Calculated properties

With MACE-MPA-0 (machine-learned potential), we obtain for orthorhombic AlCu₂Au in Pmmm a formation energy from the elements of -0.18 eV per atom. With GGA-PBEsol, we obtain for trigonal Ga₆As₅N in P31m a formation energy from the elements of -0.28 eV per atom.